Calculated properties

Compound  Symmetry  Case  Theory  Remark  Result
cubic thallium magnesium zinc hydride (Tl2MgZnH6)  No. 225  +0.8% (110) biaxial strain  DFT-PBEsol  -  strain energy 0.406 meV atom⁻¹; average in-plane normal stress (+ tensile, − compressive) 0.845 GPa
4H-SiC  -  +1.5% (0001) biaxial strain  non-SCC DFTB (tight binding)  -  strain energy 7.216 meV atom⁻¹; average in-plane normal stress (+ tensile, − compressive) 6.839 GPa
kochkarite (PbBi4Te7)  No. 164  +1.5% (0001) biaxial strain  PBE+D3(BJ)  -  strain energy 2.825 meV atom⁻¹; average in-plane normal stress (+ tensile, − compressive) 0.911 GPa
tetragonal strontium hafnium titanium oxide (Sr2HfTiO6)  No. 87  +2% (110) biaxial strain  MACE-MPA-0 (machine-learned potential)  -  strain energy 10.77 meV atom⁻¹; average in-plane normal stress (+ tensile, − compressive) 6.360 GPa
WMoS2Se2  -  2D slab, +0.75% in-plane biaxial strain  PET-OMat-S (machine-learned potential)  -  strain energy 1.475 meV atom⁻¹; mean in-plane stress (σxx + σyy)/2 (negative in compression) 1.020 N/m
orthorhombic ZnSO4  No. 62  -0.8% [010] uniaxial strain  PET-OMAD-S+D3(BJ) (machine-learned potential)  -  strain energy 0.185 meV atom⁻¹; uniaxial stress (tension positive) -0.695 GPa
delta-WN  No. 187  +2% (0001) biaxial strain  CHGNet 0.3.0 (machine-learned potential)  -  strain energy 8.706 meV atom⁻¹; average in-plane normal stress (+ tensile, − compressive) 6.124 GPa
rhombohedral Cd5S3Se2  No. 160  +2% biaxial strain in (0001), no Poisson relaxation  Stillinger-Weber (force field)  -  strain energy 9.027 meV atom⁻¹; average in-plane normal stress (+ tensile, − compressive) 2.688 GPa
monoclinic In8P6AsSb  No. 8  under +1.12% shear between [001] and [010]  DFT-PBE  -  strain energy 0.333 meV atom⁻¹; shear stress τ 0.342 GPa
tetragonal lutetium barium copper oxide (LuBa2Cu3O6)  No. 123  +0.8% [001] uniaxial strain  DFT-PBE  -  strain energy 0.198 meV atom⁻¹; uniaxial stress (tension positive) 0.735 GPa
In2AlGaO6  R3  -3% biaxial strain in the (0001) plane  PET-MAD-S 1.6 (machine-learned potential)  -  strain energy 28.70 meV atom⁻¹; average in-plane normal stress (+ tensile, − compressive) -14.98 GPa
trigonal Mg2Zn4SSe5  No. 156  +1.6% biaxial strain in (0001), no Poisson relaxation  PW91  -  strain energy 4.317 meV atom⁻¹; average in-plane normal stress (+ tensile, − compressive) 1.870 GPa
MoSSe  -  2D slab, uniaxial strain of +2% in the sheet plane, transverse to the shortest primitive vector, no Poisson relaxation  PET-OMat-S (machine-learned potential)  -  strain energy 3.943 meV atom⁻¹; σ2D (uniaxial, tensile positive) 2.079 N/m
Ti3TaNb4Ru8  P4mm  +1% biaxial strain in the (100) plane, other dimensions held  DFT-PBE  doubtful  strain energy 4.246 meV atom⁻¹
wurtzite GaN  -  +2% (0001) biaxial strain  GFN1-xTB (tight binding)  -  strain energy 6.725 meV atom⁻¹; average in-plane normal stress (+ tensile, − compressive) 3.998 GPa
rhombohedral Al2NP  No. 160  uniaxially strained by +1.6% along [1-100], zero transverse strain  r2SCAN+D3(BJ)-ATM  -  strain energy 2.523 meV atom⁻¹; uniaxial stress (tension positive) 3.358 GPa